DFT results

Mercury-site phosphorus in stannite Cu2HgGeS4 in No. 121 (1-in-4 replacement) was studied in r²SCAN, where its net spin moment of the cell equals 1 μB and its largest spin moment on one atom equals 0.315 μB.
the Cu2SiTe3 (010) surface in No. 9 (12.5 Å thick) was studied in GGA-PBEsol (remark: doubtful), where its work function equals 4.9 eV.
Within PBEsol+DMFT, the Ca2VO4 (010) surface in No. 55 (4.6 Å thick) is found to have a largest lasting moment of a d shell in the paramagnet of 1.028 μB and a largest instantaneous moment of a d shell of 1.562 μB.
MgPd3P in P-1 was studied in optB88-vdW, where its density of states within about 0.4 eV of the Fermi level equals 0.410 states/eV per atom.
Within PBEsol+DMFT, Nb3S4 in P63/m is found to have a largest lasting moment of a d shell in the paramagnet of 0.105 μB and a largest instantaneous moment of a d shell of 1.657 μB.
the Pt7Ag6 (10-11) surface in No. 166 (13.5 Å thick) was studied in GGA-PBEsol, where its density of states within about 0.2 eV of the Fermi level equals 0.581 states/eV per atom.
Within LDA, zirconium-site tantalum (8-fold site) in Zr4MnRh3 in No. 123 (1-in-16 replacement) (remark: doubtful: it includes the strain energy of another functional's geometry) is found to have a substitution energy of 1.1 eV.
Rhodium-site ruthenium in PdRh2Se4 in No. 227 (doped with 25% ruthenium) was studied in HSE, where its density of states within about 0.4 eV of the Fermi level equals 0.435 states/eV per atom.